DFT results

compound  space group  case  functional  remark  result
orthorhombic Al2Ti  Cmmm, No. 65  off-stoichiometric with 0.2 at% extra Al, axes chosen so that a < b  r2SCAN + transition-state theory with r2SCAN vibrations  this method missed its lab check on diffusion in compounds; uses lower magnetic states in which it wasn't relaxed; a lower path may exist  diffusion activation energy Q of Ti along [100] for net transport, not tracer diffusion, at 300 °C 2.86 eV; log10 of the mass-transport (non-tracer) diffusion coefficient of Ti along the a axis in cm²/s at 100 °C -42.0; log10 of the mass-transport (non-tracer) diffusion coefficient of Ti along the a axis in cm²/s at 300 °C -28.7; log10 of the mass-transport (non-tracer) diffusion coefficient of Ti along the a axis in cm²/s at 400 °C -24.9; D0 of Ti along the a axis for net transport (not tracer diffusion) 0.0003 cm²/s; activation volume of the non-tracer, net-transport diffusivity of Ti in the [100] direction 1.05 atomic volumes
polar orthorhombic (Pca21) Hf0.5Zr0.5O2 with Si on 6.25% of the cation sites  -  (001) film at -2% biaxial strain, one quasi-random Hf15Zr15Si2O64 cell, uniform polarization reversal with oxygen crossing the cation planes, through Pbcm  r2SCAN+rVV10  this method missed its lab check; real films switch at far lower fields  intrinsic coercive field from the maximum slope of the switching path, forward 15.8 MV/cm; intrinsic Ec from the steepest slope of the path (backward) 16.8 MV/cm
cubic Ta  Im-3m, No. 229  free-standing 0.75 nm diameter [111] nanowire, 7 atoms in one repeat length  PBEsol on rescaled r2SCAN geometries  this method missed its lab check on elements' work functions  work function 3.86 eV
H-terminated Si(111) (one H per surface Si atom)  -  etch step (*Si)3Si• + CH3F(g) → (*Si)3SiF + CH3(g) (the dangling bond taking F from CH3F), simulation box with 1.15 nm² in-plane area  rev-vdW-DF2//r2SCAN+rVV10  not checked against measurements  binding energy of the reactant to the surface (negative if bound) -0.15 eV; E_rxn (non-interacting products minus non-interacting reactants) -0.78 eV; energy of the adsorbed products relative to the separated reactants -0.89 eV; E_des of the gaseous product 0.12 eV